First-principles data

crystal  symmetry  system  functional  remark  ΔE_f [eV]
CoPbO6At  P312  H_i^{0} defect, 27-atom supercell, referenced to the pure elements  DFT (LDA)  doubtful: it includes the strain energy of another functional's geometry  2.09
Zr2Cu2Zn  P4/mbm  V_Zr^{0} defect, 30-atom supercell, referenced to the pure elements  DFT (LDA)  doubtful: it includes the strain energy of another functional's geometry  3.57
Zr3Pd2Zn  P4mm  V_Zn^{0} defect, 24-atom supercell, referenced to the pure elements  DFT-PBEsol  -  1.70
Sn3Ge13  Cm  V_Sn^{0} defect (site 1 of 3), Sn-rich environment, 48 atoms per supercell  DFT-PBEsol  -  -0.14
HfWCr4  F-43m  V_Cr^{0} defect, 24-atom supercell, referenced to the pure elements  MS0  -  2.60
MgPd6Ag5  C2/m  V_Ag^{0} defect (site 1 of 3), 36-atom supercell, referenced to the pure elements  rev-vdW-DF2  doubtful: it includes the strain energy of another functional's geometry  1.44
YTiGe  I4/mmm  Ge_Ti^{0} defect, 30-atom supercell, referenced to the pure elements  SevenNet-l3i5 (machine-learned potential)  -  -0.01
Cd7SnS2Se6  Cm  V_Se^{0} defect (site 6 of 6), 32-atom supercell, referenced to the pure elements  DFT-r2SCAN  -  2.78
Hf5Se7Te3  P3m1  V_Te^{0} defect (site 1 of 3), 45-atom supercell, referenced to the pure elements  rVV10  -  2.64
Ga5As3Sb2  Cm  neutral Sb vacancy, 30-atom cell, from the pure elements  DFT-r2SCAN  -  3.01
Rb2PtAs2  C2/c  Li_i^{0} defect, 30-atom supercell, referenced to the pure elements  DFT-HSE06  -  0.34
ScBiFe2O6  Amm2  Sc_Fe^{0} defect, 30-atom supercell, referenced to the pure elements  r2SCAN+rVV10  not the ground state; doubtful: it includes the strain energy of another functional's geometry  -5.22